Simulation summary

crystal	space group	functional	result
CaCo₃Si₂	P6/mmm	r2SCAN	DOS at the Fermi level 0.46 per eV per atom
Ca₂Pd₇ZnP₃	I4̄m2	r2SCAN	lightness in the CIE L*a*b* color space 77; CIELAB a* (+ red, − green) -4; CIELAB yellow-blue coordinate b* 3; C*ab 5
Ag2MgSiS4	I-4	r2SCAN shifted to the HSE06 gap	n⊥c (λ = 589 nm) 2.39; nc(589 nm) 2.32
CaCo₄Zn₈	I4/mmm	r2SCAN	Ca 3d contribution to N(EF) in states per eV per Ca atom 0.40; Co 3d contribution to N(EF) in states per eV per Co atom 0.34; Zn 3d contribution to N(EF) in states per eV per Zn atom 0.007
SrIr₂Al₁₀	Cmcm	r2SCAN	Im ε_inter at ħω = 0.5 eV 42; Im ε_inter at ħω = 0.75 eV 35; Im ε_inter at ħω = 1 eV 35; Im ε_inter at ħω = 1.25 eV 33; Im ε_inter at ħω = 1.5 eV 33; Im ε_inter at ħω = 2 eV 36
Y₂Sc₂CBi₂	I4/mmm	r2SCAN	plasma frequency 2.66 eV; RMS Fermi velocity 3.51 ×10⁵ m/s; electrical resistivity times electron MFP 26.7 ×10⁻¹⁶ Ω m²; lowest plasma frequency ωp 2.51 eV; highest plasma frequency ωp in any direction 2.74 eV; product of bulk resistivity and mean free path (ρ0λ) along the optimal axis 26.5 ×10⁻¹⁶ Ω m²
SrMgPd5P2	P4/mmm	r2SCAN	4d-projected electron count per Pd site in the occupied bands 9.4; occupied Pd 4d band center relative to the Fermi level -3.10 eV; 3p-projected electron count per P site in the occupied bands 3.8; occupied P 3p band center relative to the Fermi level -4.32 eV
Ba₂PaO₄	Pbam	HSE06	calculated minimum direct band gap 0.34 eV
SrAu₄Zn₆	P6̄m2	r2SCAN	real dielectric function ε1(633 nm) -21; ε2 at 633 nm 15
Ag₃MgF₆	P2₁/c	HSE06	calculated energy gap 1.60 eV
La₂RhIr₄B₄	Fmmm	r2SCAN	shortest Ir–B distance 2.14 Å; shortest Rh–B distance 2.20 Å; shortest La–B distance 3.07 Å
La₆RhIr₂N	R3	r2SCAN	reflectivity at 450 nm 43 %; reflectivity at 550 nm 46 %; reflectivity at 633 nm 41 %; reflectivity at 650 nm 41 %
Cu₃WSe₄	P4̄3m	r2SCAN	shortest W–Se distance 2.42 Å; shortest Cu–Se distance 2.43 Å
Mg₅Pt₆Zn	Immm	r2SCAN	average net Bader charge per Mg atom 1.63 e; average net Bader charge per Pt atom -1.46 e; average net Bader charge per Zn atom 0.61 e
Sr₂FeAmO₆	Fm3̄m	r2SCAN+U	frequency of the uppermost O NQR line 1.00 MHz
La₅CuAg₄	P4/mmm	r2SCAN	mean atoms-in-molecules (AIM) basin volume for La 24.8 Å^3; mean atoms-in-molecules (AIM) basin volume for Cu 25.5 Å^3; mean atoms-in-molecules (AIM) basin volume for Ag 30.3 Å^3